Calculations on SrTa2S5O (Cm, No. 8) with HSE06 hybrid DFT yield an effective mass of electrons of 0.93 m₀. With r2SCAN meta-GGA, we obtain for Na2InGaH4 (Amm2, No. 38) (+2.4% uniaxial strain along [001]) an atomic volume of 16.4 Å³ per atom. Calculations on Cd3STe2 (Cmc2_1, No. 36) with SG4 yield a formation enthalpy of -0.40 eV/atom. With r2SCAN meta-GGA, we obtain for Pb3Zn2STe4 (Cm, No. 8) (remark: without LO-TO splitting) an ω_max(Γ) of 289 1/cm. With HSE12s, we obtain for Al4RhNi (I422, No. 97) an atomic volume of 14.8 Å³ per atom. With HSE06 hybrid DFT, we obtain for Li2LaInTe4 (P2/m) a calculated E_g (direct) of 0.645 eV. Calculations on Ru2IrNi (Pmm2) with MS1 (remark: doubtful: it includes the strain energy of another functional's geometry) yield a formation enthalpy of 0.07 eV/atom. Calculations on Au5Cu (P4/mmm, No. 123) with r2SCAN meta-GGA yield a formation enthalpy of -0.03 eV/atom. Calculations on Zn3PI3 (Pm, No. 6) (-3.6% uniaxial strain along [100]) with r2SCAN meta-GGA yield a frequency of the lowest Γ-point optical mode (negative values denote imaginary frequencies) of 37.00 1/cm, a mean electronic dielectric constant ε_∞ of 5.449 and a static refractive index n(0) averaged over directions of 2.334. With GFN1-xTB (tight binding), we obtain for TiS2 (P42/mnm) (at 2 GPa) (remark: doubtful: it relaxed to a cell whose proportions differ from the given one's by over 8%; without LO-TO splitting) an ω_max(Γ) of 390 1/cm. With BLYP, we obtain for Rb2Mg2PSb (P4mm, No. 99) a calculated E_g (direct) of 0.921 eV. Calculations on CdPtNiPb (F-43m) with GGA-PBEsol yield an atomic volume of 17.2 Å³ per atom. With PET-OMat-S (machine-learned potential), we obtain for InAl4As2Sb3 (Cm, No. 8) an atomic volume of 28.4 Å³ per atom. With GGA-PBEsol, we obtain for Rb3NbSeTe3 (R3m, No. 160) (remark: doubtful) an ε_s of 9.2. With DFT-LDA, we obtain for ordered BeSe0.25S0.75 (I4mm, No. 107) (remark: doubtful: it includes the strain energy of another functional's geometry) a mixing energy relative to BeSe and BeS in the P4/nmm structure of 2.631 meV atom⁻¹. With optPBE-vdW, we obtain for Cs2NaCdF6 (Fm-3m, No. 225) (at 4 GPa) (remark: without LO-TO splitting) an ω_max(Γ) of 413 1/cm.